Computed values

As measured, MgSiP2 (I-42d) has a band gap of 2.03 eV (chalcopyrite).
Task: estimate the TM result for chalcopyrite MgSiP2 (space group I-42d).
Answer: theoretical width of the largest electronic gap close to E_F 1.346 eV and theoretical highest occupied to lowest unoccupied eigenvalue gap 1.346 eV

Task: estimate the r²SCAN result for orthorhombic PbSn3In2Fe6 (space group Imm2) (remark: not the ground state).
Answer: net magnetization 1.15 μB per atom

Q: What does r²SCAN give for substitutional tantalum on the zirconium site (TaZr) (site 1 of 2) in rhombohedral Co3ZrB2 (space group R-3m) (1 in 6)?
A: The length of lattice vector a is 8.339 Å, the lattice parameter c is 8.924 Å, the average distance from the impurity site to the 20 nearest atoms is 2.884 Å and the relative change in mean atomic volume is -0.908 %.

Q: What does LDA give for a thin (0001)-oriented layer of Zn2Co3Ge2 (about 13 Å thick (on the ordered crystal's own axes), with Hg for the outermost Zn)?
A: The DOS within ~0.2 eV of E_F is 0.707 states/eV per atom.

Q: What does MEAM (force field) give for tetragonal AgZr4 (space group I4/mmm)?
A: The V/N is 22.1 Å³/atom.

Task: estimate the GGA-PBEsol result for the (100) surface plane of tetragonal AgLuTe2 (space group P-421m) (10.3 Å film).
Answer: surface energy per unit area 0.54 J/m^2

Q: What does r²SCAN give for the (11-20) surface plane of rhombohedral Pt3Co (space group R-3m) (8.2 Å film)?
A: The surface energy per unit area is 2.18 J/m^2.

Q: What does GGA-PBEsol give for the (110) surface plane of orthorhombic PtCoLa2Ge4 (space group Amm2) (6.1 Å film)?
A: The workfunction is 3.91 eV.

Task: estimate the r²SCAN result for an isolated sheet of monoclinic WTa3Se8 (space group Cm) (2 layers).
Answer: DOS within ~0.2 eV of E_F 0.429 states/eV per atom

Task: estimate the rev-vdW-DF2 result for a neutral silicon vacancy defect (VSi) (site 1 of 2) in rhombohedral strontium disilicide (space group R-3m) (24-atom cell).
Answer: DOS within ~0.4 eV of E_F 0.257 states/eV per atom

Q: What does r²SCAN give for the (110) surface plane of cubic AlNiGe (space group F-43m) (7.9 Å film) (remark: doubtful)?
A: The DOS within ~0.2 eV of E_F is 0.589 states/eV per atom.

Q: What does LDA give for substitutional sodium on the molybdenum site (NaMo) in β-Mn-type Al2Mo3C (1 in 12)?
A: The DOS within ~0.4 eV of E_F is 0.541 states/eV per atom.

Q: What does r²SCAN+D3(BJ) give for an isolated sheet of monoclinic zirconium tritelluride (space group P21/m) (2 layers)?
A: The DOS within ~0.2 eV of E_F is 0.261 states/eV per atom.

Q: What does MACE-MPA-0 (machine-learned potential) give for monoclinic PdYGe2 (space group P21/m)?
A: The ΔH_f is -0.72 eV per atom.

Q: What does MACE-MPA-0 (machine-learned potential) give for the (110) surface of Ni2AgCuIn8 (space group P422) (9.3 Å film)?
A: The surface energy per unit area is 0.53 J/m^2.

Q: What does GGA-PBEsol give for orthorhombic Ga6Ni5 (space group Immm)?
A: The V/N is 12.5 Å³/atom.

Task: estimate the r²SCAN result for a neutral Si interstitial in Zr3Ge2SiN8 (space group Imm2) (28-atom cell).
Answer: maximum displacement of a host atom from its unrelaxed position 1.816 Å

Q: What does GGA-PBEsol give for the (10-11) surface plane of trigonal InAg6Ba2 (space group P-3m1) (8.2 Å film)?
A: The DOS within ~0.2 eV of E_F is 0.590 states/eV per atom.

Task: estimate the HSE03 result for N substituting for S (next to 3 Ta) in Ta2Sn3S2Se8 (space group P3m1) (1 in 6).
Answer: DOS within ~0.4 eV of E_F 0.276 states/eV per atom

Q: What does HSE03 give for tetragonal PtCaBa (space group P4/nmm)?
A: The theoretical bandgap is 0.00 eV.

Q: What does r²SCAN give for substitutional bromine on the oxygen site (BrO) in rhombohedral NiLaO3 (1 in 24)?
A: The DOS within ~0.4 eV of E_F is 0.114 states/eV per atom, the spin polarisation near the Fermi level is 89.67 %, the total spin magnetic moment of the cell is 9 Bohr magnetons and the maximum site-projected spin moment is 1.257 Bohr magnetons.

Q: What does r²SCAN+D3(BJ)-ATM give for a sheet of Li2RuBr6 (space group P-31m) (1 layer)?
A: The net magnetization is 0.22 μB per atom.

Q: What does GGA-PBEsol give for substitutional cadmium on the lithium site (CdLi) in monoclinic Cu2TbLiP2 (space group C2/m) (1 in 4)?
A: The length of lattice vector a is 6.831 Å, the b-axis lattice constant is 3.945 Å, the lattice parameter c is 6.750 Å, the average distance from the impurity site to the 12 nearest atoms is 2.757 Å and the relative change in mean atomic volume is 4.953 %.

Task: estimate the r²SCAN+SOC result for the (10-10) surface plane of hexagonal MoZr2B6 (space group P6/mmm) (18.6 Å film) (remark: doubtful: it includes the strain energy of another functional's geometry).
Answer: surface energy per unit area 2.68 J/m^2

Q: What does HSE give for monoclinic InPt2SrSb (space group P21/m)?
A: The DOS within ~0.2 eV of E_F is 0.436 states/eV per atom.

Q: What does r²SCAN give for monoclinic Cu3SeSCl2 (space group C2)?
A: The V/N is 21.2 Å³/atom.

Task: estimate the HSE result for the (110) surface plane of tetragonal Au8Ir (space group I4/mmm) (12.2 Å film).
Answer: DOS within ~0.2 eV of E_F 0.347 states/eV per atom

Q: What does r²SCAN give for substitutional antimony on the tin site (SbSn) in antiperovskite SnCo3C (1 in 7)?
A: The length of lattice vector a is 3.825 Å, the average distance from the impurity site to the 12 nearest atoms is 2.694 Å and the relative change in mean atomic volume is 0.051 %.

Q: What does HSE give for a neutral selenium vacancy defect (VSe) (site 1 of 4) in trigonal ZnCdSSe (space group P3m1) (48-atom cell)?
A: The average outward movement of the atoms coordinating the defect site is -0.338 Å and the maximum displacement of a host atom from its unrelaxed position is 0.568 Å.

Q: What does r²SCAN+SOC give for the (110) surface plane of tetragonal Au4RhSc5 (space group P4/mmm) (9.4 Å film)?
A: The workfunction is 3.68 eV.

Q: What does mBEEF give for a thin (001)-oriented layer of In2Ag6Au3 (about 10 Å thick (on the ordered crystal's own axes), with Bi for the outermost Ag)?
A: The theoretical bandgap is 0.00 eV.

Task: estimate the rVV10 result for a thin (0001)-oriented layer of tricopper silicide (about 8 Å thick).
Answer: DOS within ~0.2 eV of E_F 0.274 states/eV per atom